Computed values

We ran DD-PBE0 on HSE06 geometries on the (Mn(Ga) + Si(Ga)) complex in gallium nitride (charge +1, spin 2, about Cs symmetry, nucleus: Ga with 4 N at 1.93 to 2.01 Å, 3.13 Å from the atom with the most spin, mean of 2 alike) and found that its ⁶⁹Ga nuclear quadrupole coupling eQV_zz/h is 14.1 MHz and its ∫(ρ↑ − ρ↓) dV over the atom's Voronoi cell is 0.004 electrons.
We ran HSE06 on r2SCAN geometries on an O atom (neighbours Ga at 1.83 Å (which has 4 O), Ga at 1.84 Å (4 O), In at 2.16 Å (4 O); 3.11 Å from the defect) at an O vacancy holding one H (charge 0; as H on metal; the missing O was bonded to 1 In and 2 Ga; nearest metals Ga at 1.7 Å, In at 2.1 Å, Ga at 2.4 Å, In at 3.0 Å and Ga at 3.6 Å) in amorphous In-Ga oxide (In:Ga = 1:2) (remark: not checked against measurements; a learned potential made the glass; it may ionize in a larger cell; this form is never the stable one in HSE06) and found that its ¹⁷O isotropic hyperfine coupling constant is -56.6 MHz, its ¹⁷O hyperfine coupling Axx (smallest-magnitude principal value) is -49.6 MHz, its principal value of A(¹⁷O) with the second-largest magnitude is -49.7 MHz and its ¹⁷O hyperfine principal value (largest in magnitude) is -70.4 MHz.
When B(Si) in β-silicon nitride (P6_3/m, hexagonal) (neutral charge state, 1 unpaired electron, defect concentration 1 × 10²⁰ cm⁻³) is calculated with r2SCAN + T-matrix and Boltzmann transport (remark: this method missed its lab check; leaves out scattering by the defect's spin or reorientation; this method makes the pure crystal's conductivity far too high), the in-plane (⊥ c) lattice thermal conductivity at 300 K is 110 W m-1 K-1 and the κL ∥ c at 300 K is 232 W m-1 K-1.
We ran PBEsol at r2SCAN's lattice on interstitial H in α-SnO (P4/nmm) (charge +1, C1 but nearly Cs symmetry, local vibrational mode: the 2nd highest of 3, a bend or wag of H across its bond to O) (remark: the structure may be metastable in r2SCAN) and found that its vibrational frequency in the harmonic approximation is 983 1/cm.
When a vacancy of Pt beside a vacancy of Se in free-standing monolayer 1T-PtSe2 is calculated with rev-vdW-DF2 (remark: an unsure charge correction; such values missed their lab check), the (+2/+1) double donor level above the valence band is -0.66 eV.
We ran rev-vdW-DF2 on r2SCAN+rVV10 geometries on the reaction Si-C + CH3OH → Si-OCH3 + H-C of one molecule with one Si-C bond in OSG (SiCOH) with a Si-CH2-Si to Si-O-Si ratio of 1:3 (Si32C16O48H32 cell) (one bond selected for low ETS, r = 1.86 Å, θ(Si–C–X) = 108°/111°/114°, nearest neighbors of attacked Si: 3 O and 1 C, of leaving C: 2 H and 2 Si) (remark: the same calculation in r2SCAN+rVV10 missed its lab check on reaction energies; the glass is a bond-switching model) and found that its energy of the product minus that of the free molecule plus the empty glass is -0.78 eV.
We ran RPBE on rescaled r2SCAN geometries on Br migration by the interstitial mechanism in Ni3Si (Pm-3m) (at rest Br takes a site of Si and pushes that atom out) (remark: not checked against measurements; the small cell strains the interstitial, raising its energy; the small cell strains the saddle, raising its energy; reaching this path from the most stable site may cost more) and found that its migration energy for three-dimensional diffusion excluding zero-point energy is 0.52 eV and its migration energy Em for three-dimensional diffusion including r2SCAN ZPE is 0.52 eV.
We ran PBEsol on HSE06 geometries on the (Ag(Zn) + H(i)) complex in zinc oxide (charge +1, spin 1/2, about Cs symmetry, nucleus: O with 4 Zn at 1.96 to 2.04 Å, 3.09 Å from the atom with the most spin) (remark: sensitive to the k-mesh) and found that its isotropic ¹⁷O HFCC is -12.7 MHz, its anisotropic part b of the ¹⁷O hyperfine interaction (A∥ = a_iso + 2b) is -2.02 MHz, its ¹⁷O NQCC is 0.55 MHz and its ∫(ρ↑ − ρ↓) dV over the atom's Voronoi cell is 0.015 electrons.
When wurtzite GaN with Zn on 8.33% of the cation sites and Si on 8.33% of the cation sites ((0001) film at +2% biaxial strain, one quasi-random Ga40Zn4Si4N48 cell, uniform polarization reversal through the layered hexagonal structure) is calculated with r²SCAN (remark: not checked against measurements), the polarization switching barrier is 461.5 meV per formula unit, the energy of the polarization-reversed state with respect to the starting state, for a fixed dopant arrangement is 0.7 meV per formula unit and the switched charge density along c divided by two (Ps) is 127.8 μC/cm2.
We ran transition-state theory on HSE06-D3(BJ)//r2SCAN+rVV10 on the reaction C2H5* + H* → C2H6(g) (recombinative desorption) at two top atoms that face each other across a trough (Ga-C2H5 and P-H) on (110) face of GaP, otherwise bare (lateral cell size 1.25 nm²) (remark: r2SCAN+rVV10 missed its lab check on barriers) and found that its barrier-crossing rate constant at 400 °C expressed as log10(k/s⁻¹) is 4.0, its barrier-crossing rate constant at 550 °C expressed as log10(k/s⁻¹) is 5.6 and its barrier-crossing rate constant at 700 °C expressed as log10(k/s⁻¹) is 6.8.
We ran DD-r2SCAN on S on O's site next to Zr on Si's site in α-quartz SiO2 (P3221) (in its lowest form at each charge) (remark: the supercell may bias an open shell's anisotropy; not checked against measurements) and found that its lowest principal value of the defect elastic dipole, q = +1, Fermi energy at the valence-band maximum (expansion positive) is -1.2 eV, its middle eigenvalue of the elastic dipole tensor, charge state +1, EF at the valence band maximum (positive for lattice expansion) is 5.0 eV and its highest elastic dipole principal value for the defect with charge +1, Fermi level at the top of the valence band (expansion positive) is 14.8 eV.
We ran HSE06 (partly with r2SCAN force constants) + T-matrix and Boltzmann transport on Sr(In) in indium gallium zinc oxide (R3m, rhombohedral) (orientationally averaged, ordered configuration, 1×10²⁰ cm⁻³ defects in the -1 charge state, without scattering by free carriers) (remark: the same calculation in r2SCAN missed its lab check on dopants that give free carriers; the real, disordered material conducts heat much less well) and found that its phonon thermal conductivity at 300 K with the defect's mass mismatch but unchanged force constants is 24.3 W m-1 K-1.
When the etch step (*Ge)(*Si)GeH2 + H(g) → (*Ge)GeH3 + *Si• (H• breaking the Ge-Si back bond, from the Ge side; once the site has reacted with 1 H2) on hydrogen-passivated Si0.5Ge0.5(100)-2×1 surface with a single H bonded to every dimer atom (at a site with one Ge that starts bonded to H at 1.53, H at 1.54, Si at 2.39 and Ge at 2.43 Å, whose 2.39 Å bond breaks, 1.22 nm² cell) is calculated with r2SCAN+rVV10 (remark: one random arrangement of the alloy), the ZPE correction to ΔE_rxn (product relative to separated reactants) is 0.19 eV.
When Pd(La) in rhombohedral lanthanum aluminate (chemical potentials referenced to the elemental phases) is calculated with rev-vdW-DF2 with HSE06 band edges (remark: not checked against measurements), the defect formation energy E^f for a mid-gap Fermi level is 9.62 eV and the defect charge state q (EF at midgap) is -2 e.
When the (Be(Ga) + Si(Ga)) complex in β-gallium oxide (C2/m, monoclinic) (charge 0, at a 4-fold site of Ga, C1 symmetry, local vibrational mode: the 2nd highest of 4) is calculated with HSE06 at r2SCAN's lattice (remark: its lab check passed, but had no case like this), the vibrational frequency in the harmonic approximation is 883 1/cm.
When gaseous Hf(OMe)4 (name: tetramethoxohafnium) is calculated with binary-encounter-Bethe (BEB) theory on G0W0 levels//ωB97X-D3(BJ) (remark: not checked against measurements), the electron collisional ionisation rate coefficient in a Maxwellian plasma with kT_e = 2 eV is 5.4e-16 m³/s, the electron collisional ionisation rate coefficient in a Maxwellian plasma with kT_e = 3 eV is 4.5e-15 m³/s, the electron collisional ionisation rate coefficient in a Maxwellian plasma with kT_e = 5 eV is 3e-14 m³/s and the electron collisional ionisation rate coefficient in a Maxwellian plasma with kT_e = 10 eV is 1.6e-13 m³/s.
When the band of the antisymmetric N-C stretch of CH3 bonded to N (mixed with the rock of CH3 bonded to N; the 3rd highest in wavenumber of 3 such; 3 modes per cell) at the reacting site after the step Ti(NMe2)4 → Ti(NMe2)3* + NMe2* on clean Ir(111) (A_cell = 1.0 nm²) is calculated with rev-vdW-DF2 (remark: such values missed their lab check in r2SCAN+rVV10; the product may have lower forms), the harmonic vibrational frequency (intensity-weighted average) is 996 1/cm.
We ran harmonic transition-state theory on RPBE//rev-vdW-DF2 on the reaction HfHCp(NH)Cl* → HfH(NH)Cl* + (Cp)* on Hf/N-terminated HfN(100) (remark: a much lower path may exist) and found that its log10(k1/s⁻¹), forward step, T = 200 °C is -4.4, its log10(k1/s⁻¹), forward step, T = 300 °C is -1.3, its log10(k1/s⁻¹), forward step, T = 400 °C is 0.9 and its base-10 logarithm of the per-site reverse rate constant in s⁻¹ at 300 °C and unit coverages is 4.0.
When an O atom (neighbours Ga at 1.83 Å (which has 4 O), Zn at 1.92 Å (4 O), Zn at 1.98 Å (5 O), Zn at 2.47 Å (5 O)) in amorphous oxide of Ga and Zn in the atomic ratio 1:2 (pristine, quenched model 4, 1 eV broadening, energies calibrated against the measured ZnO peak) is calculated with r2SCAN with half a core hole (remark: such values missed their lab check; a learned potential made the glass), the O K-edge onset energy (σ = 0.25 Mb) is 532.47 eV, the normalized first moment of the O K-edge XAS spectrum over 528–548 eV is 539.12 eV, the position of the 1st of 3 absorption peaks at the O K edge is 535.4 eV, the O K-edge absorption peak energy (2nd of 3 peaks) is 537.7 eV and the O K-edge absorption peak energy (3rd of 3 peaks) is 544.4 eV.
When Si-H bond cleavage in Si(OSiH3)2(SiH3)-H (cluster model of Si native oxide) by aqueous HF2⁻ (plus 3 explicit H2O, etchant conc. 1 M, proceeding associatively) is calculated with r2SCAN-D4/SMD//B3LYP-D4 (remark: this method missed its lab check), the free energy of activation ΔG_act (25 °C, max. rise from reactants or any prior minimum) is 48.9 kJ/mol and the log10(k_Eyring/s⁻¹) per bond at 25 °C with 1 mol/L etchant is 4.2.
We ran DD-r2SCAN on Cr on Si's site in Si2N2O (Cmc21) (net spin 3 μB at charge -1 and 4 μB at charge -2) and found that its mass-weighted displacement ΔQ between charge states -1 and -2 is 1.67 amu^½ Å and its largest atom displacement on changing charge state, -1/-2 is 0.18 Å.
We ran LAK on r2SCAN geometries on an O atom (bonded to 3 In and 1 Zn at 2.05 to 2.23 Å) (the lower in coupling of 2 such) in amorphous In-Zn oxide (In:Zn = 5:1) (defect-free, quenched sample 7) (remark: such values missed their lab check; a learned potential made the glass) and found that its C_Q (e²qQ/h) of ¹⁷O is -2.10 MHz.
We ran LAK on r2SCAN geometries on an O atom (bonded to 3 Ga; to 3 Ga and 1 Zn without the defect; 3.48 Å from the defect) at interstitial H (charge -1; as a hydroxyl; nearest metals Zn at 2.2 Å, Ga at 2.6 Å, Ga at 2.7 Å, Ga at 2.8 Å and Ga at 2.9 Å) in amorphous Ga-Zn oxide (Ga:Zn = 5:1) (remark: such values missed their lab check; a learned potential made the glass; metals trap two of the electrons; includes a lasting rearrangement of the glass) and found that its C_Q (e²qQ/h) of ¹⁷O is 4.11 MHz.
When a vacancy of O next to a vacancy of Zr in HfZrO4 (Pc) (on the O site with 2 Hf + 1 Zr neighbours at a mean 2.11 Å, net spin 1 μB at charge +1 and 0 μB at charge 0, in a metastable form at charge 0) is calculated with DD-r2SCAN (remark: such values missed their lab check), the energy released on relaxing charge state +1 from the equilibrium geometry of charge state 0 to its own is 1.56 eV, the SHR in charge state +1, from the geometry of charge state 0 is 39, the effective harmonic phonon energy of the q = +1 potential energy curve in the +1/0 configuration coordinate diagram is 36 meV, the energy released on relaxing charge state 0 from the equilibrium geometry of charge state +1 to its own is 1.65 eV, the SHR in charge state 0, from the geometry of charge state +1 is 38 and the effective harmonic phonon energy of the q = 0 potential energy curve in the +1/0 configuration coordinate diagram is 39 meV.
When Sr on Zn's site in Zn2SnO4 (P4122) (on the 4c site with 4 O neighbours at a mean 1.99 Å, in the growth that favours it most, with chemical potentials relative to the elements of -5.67 eV for Sr and -2.18 eV for Zn) is calculated with r2SCAN with HSE06 band edges (remark: not converged with the cell's size; not checked against measurements), the E_f(q = 0, EF = E_VBM) is 1.22 eV and the defect formation energy E^f for a mid-gap Fermi level is 1.22 eV.
We ran r2SCAN on r2SCAN+rVV10 geometries on a Si atom (in H6NSi3; bonded to 2 H and N, and to 3 Pd of the surface; one of 3 alike) of reacted trisilylamine (split into H6NSi3 (on Pd) and 3 × H (on Pd)) on bare Pd(111) (coverage 0.95 per nm²) (remark: other products may be lower) and found that its net Bader charge of the silicon atom in the ground state is 2.32 e, its QTAIM charge of Si in the presence of the core hole, including the hole's charge is 1.31 e and its increase in the adsorbate's Bader electron population with the core hole (an overestimate of the charge transfer) is 1.30.
We ran binary-encounter-Bethe (BEB) theory on Hartree-Fock orbitals with an ωB97M-V threshold on gaseous Ru(CO)4(py) (name: tetracarbonyl(pyridine)ruthenium) (remark: not checked against measurements) and found that its total cross section for ionization by electron impact at 50 eV is 23.9 Å², its total cross section for ionization by electron impact at 70 eV is 26.3 Å², its total cross section for ionization by electron impact at 100 eV is 26.5 Å², its total cross section for ionization by electron impact at 200 eV is 22.2 Å², its total cross section for ionization by electron impact at 500 eV is 13.6 Å² and its total cross section for ionization by electron impact at 1000 eV is 8.40 Å².
We ran HSE06 on r2SCAN+rVV10 geometries on O-deficient Si-doped monoclinic Hf0.5Zr0.5O2 (P21/c), 3.12% of cations replaced by Si and 3.12% of O sites vacant without charge compensation (σ = 0, single SQS configuration, Zr16Hf15SiO62) (remark: not checked against measurements) and found that its energy of the highest filled state with respect to the polar Pca2_1 phase's, with the anions as the alignment reference is 0.32 eV and its ΔEC relative to the polar Pca21 phase (aligned at the anions) is -0.36 eV.
We ran LAK with a full core hole on r2SCAN geometries on an O atom (neighbours Zn at 1.91 Å (which has 4 O), Ga at 1.94 Å (5 O), Ga at 1.97 Å (5 O), Zn at 2.25 Å (5 O)) in amorphous In-Ga-Zn oxide (In:Ga:Zn = 2:1:2) (defect-free, quenched sample 6, 1 eV broadening, energy scale calibrated to ZnO's measured peak) (remark: not checked against measurements; a learned potential made the glass) and found that its σ_peak (O K-edge absorption, 1st of 3 peaks) is 1.14 Mb, its absolute height of the 2nd of 3 peaks in the oxygen K-edge absorption spectrum is 0.85 Mb and its O K-edge XAS peak height (absolute cross section, 3rd of 3 peaks) is 0.34 Mb.
We ran r²SCAN on amorphous Ga–Sn mixed oxide, Ga:Sn = 1:1 in at.% (remark: a learned potential made the glass; not checked against measurements) and found that its share of linked metal-oxygen polyhedra that share a corner is 77 %, its share of linked metal-oxygen polyhedra that share an edge is 23 % and its share of linked metal-oxygen polyhedra that share a face is 0 %.
We ran HSE06+rVV10 on r2SCAN+rVV10 geometries on isolated Hf atom on substrate-free 1H-MoTe2 single layer with a through-thickness Te divacancy, one Te atom missing from each face at the same lateral site (remark: the same calculation in r2SCAN+rVV10 missed its lab check; at its deepest site the atom has taken the place of one Mo, which it pushed off) and found that its binding energy at the most stable site, relative to the free atom (positive = bound) is 7.43 eV and its ΔE at the most stable site, relative to an adatom on the defect-free sheet is -5.22 eV.
We ran r²SCAN on amorphous indium zinc oxide (2:1 In:Zn) with one O replaced by F (parent site O, CN = 3: Zn (1.90 Å), In (2.05 Å), In (2.08 Å)) (remark: a learned potential made the glass; not checked against measurements; one site in one model; includes a lasting rearrangement of the glass) and found that its Fermi level, counted upwards from the conduction band minimum, at which the ion takes two electrons and parts into a neutral O vacancy and a distant ion (charge +1) is 0.86 eV.